Calculated properties

Q: What does GGA-PBEsol give for Ti at the Σ7 (0001) twist grain boundary in hcp Ru (one solute atom per 1.33 nm²) (remark: the same calculation in r2SCAN missed its lab check)?
A: The E_seg at the most favorable segregation site, relative to a substitutional site in bulk Ru (negative if bound) is -0.38 eV.